Compound & System & Functional & Remark & Unit-cell edge length a [Å] & b-axis lattice parameter [Å] & c [Å] \\
\hline
Y,Nb-codoped polar orthorhombic ZrO$_{2}$ (Pca2₁) with 6.25% Y and 6.25% Nb on the cation sites & (001) film at 0% biaxial strain, one quasi-random Zr28Y2Nb2O64 cell & LDA & not checked against measurements & 5.217 & 5.023 & 5.039 \\